DFT results

Compound, System, Method, Remark, Result
amorphous InGaZnO4 of low density (5.24 g/cm³), "Ga atom (with a share of the trapped electrons; neighbours O at 1.87, 1.87 and 1.93 Å; nearest metal Zn at 2.32 Å; 3.42 Å from the defect) at an O vacancy holding one H (charge -1; as H on metal; the missing O was bonded to 1 In and 2 Zn; nearest metals Zn at 1.9 Å, In at 2.4 Å, Zn at 2.8 Å, Ga at 3.2 Å and Ga at 3.4 Å)", r2SCAN ΔSCF, "not checked against measurements; a learned potential made the glass; metals trap two of the electrons, and in HSE06 such forms are almost never as stable as charge +1; without the cell's charged background, about 0.2 eV higher per unit of positive charge", Ga 2p BE shift vs. mean Ga BE of the defect-free film -0.80 eV
amorphous Ga-Zn oxide (Ga:Zn = 5:1), "Ga atom (with a share of the trapped electrons; neighbours O at 1.84, 1.95 and 1.95 Å; nearest metal Ga at 2.41 Å; 2.42 Å from the defect) at interstitial H (charge -1; as a hydroxyl; nearest metals Ga at 2.3 Å, Ga at 2.4 Å, Ga at 2.4 Å, Ga at 2.9 Å and Ga at 3.0 Å)", r2SCAN ΔSCF, "not checked against measurements; a learned potential made the glass; metals trap two of the electrons, and in HSE06 such forms are almost never as stable as charge +1; without the cell's charged background, about 0.2 eV higher per unit of positive charge", Ga 2p BE shift vs. mean Ga BE of the defect-free film -0.85 eV
amorphous Ga2O3 (a-Ga2O3), "Ga atom (with a share of the trapped electrons; neighbours O at 1.88, 1.90 and 1.91 Å; nearest metal Ga at 2.49 Å; 3.48 Å from the defect) at interstitial H (charge -1; as a hydroxyl; nearest metals Ga at 2.6 Å, Ga at 2.6 Å, Ga at 2.8 Å, Ga at 2.8 Å and Ga at 2.9 Å)", LAK ΔSCF on r2SCAN geometries, "not checked against measurements; a learned potential made the glass; metals trap two of the electrons, and in HSE06 such forms are almost never as stable as charge +1; without the cell's charged background, about 0.2 eV higher per unit of positive charge", Ga 2p BE shift vs. mean Ga BE of the defect-free film -0.93 eV
amorphous 1:2:1 indium-gallium-zinc oxide, metal with a share of the trapped electrons at an O vacancy (charge 0), r2SCAN ΔSCF, not checked against measurements; a learned potential made the glass; some sites include a lasting rearrangement of the glass, "Ga 2p ⟨ΔE_b⟩ over 19 Ga sites (zero at the mean Ga binding energy of the film without defects) -0.33 eV; minimum Ga 2p core-level binding-energy shift over 19 Ga sites (relative to the Ga mean in the defect-free film) -0.78 eV; maximum ΔE_B(Ga 2p) over 19 Ga-occupied sites, referenced to the mean for Ga in the defect-free film 0.04 eV; 1σ scatter in ΔE_B(Ga 2p) over 19 sites where the atom is Ga 0.25 eV; In 3d ⟨ΔE_b⟩ over 11 In sites (zero at the mean In binding energy of the film without defects) -0.43 eV; minimum In 3d core-level binding-energy shift over 11 In sites (relative to the In mean in the defect-free film) -0.93 eV"
amorphous 3:1:1 indium-gallium-zinc oxide, "Ga atom (neighbours O at 1.82, 1.84 and 1.94 Å; H at 1.56 Å; nearest metal In at 3.05 Å; 1.56 Å from the defect) at interstitial H (charge -1; as H on metal; nearest metals Ga at 1.6 Å, Ga at 2.1 Å, Ga at 3.1 Å, In at 3.2 Å and In at 3.2 Å)", HSE06 ΔSCF on r2SCAN geometries, "not checked against measurements; a learned potential made the glass; usually not the lowest form at this charge; without the cell's charged background, about 0.2 eV higher per unit of positive charge", Ga 2p BE shift vs. mean Ga BE of the defect-free film -0.78 eV
amorphous indium gallium oxide with an atomic In:Ga ratio of 3:1, nearest metal to an H on metal at an O vacancy holding one H (charge -1; with two electrons trapped on metals), HSE06 ΔSCF on r2SCAN geometries, "not checked against measurements; a learned potential made the glass; without the cell's charged background, about 0.2 eV higher per unit of positive charge; most sites may ionize in a larger cell; some sites include a lasting rearrangement of the glass; most sites are probably less stable than at charge +1", "Ga 2p ⟨ΔE_b⟩ over 5 Ga sites (zero at the mean Ga binding energy of the film without defects) -0.03 eV; minimum Ga 2p core-level binding-energy shift over 5 Ga sites (relative to the Ga mean in the defect-free film) -0.25 eV; maximum ΔE_B(Ga 2p) over 5 Ga-occupied sites, referenced to the mean for Ga in the defect-free film 0.16 eV"
amorphous gallium zinc oxide with an atomic Ga:Zn ratio of 1:2, "Ga atom (neighbours O at 1.85, 1.86, 1.86 and 1.90 Å; nearest metal Ga at 2.93 Å; 2.84 Å from the defect) at interstitial H (charge +1; as a hydroxyl; nearest metals Zn at 2.5 Å, Zn at 2.7 Å, Zn at 2.8 Å, Ga at 2.8 Å and Ga at 3.1 Å)", r2SCAN ΔSCF, "not checked against measurements; a learned potential made the glass; includes a lasting rearrangement of the glass; without the cell's charged background, about 0.2 eV higher per unit of positive charge", Ga 2p BE shift vs. mean Ga BE of the defect-free film -0.06 eV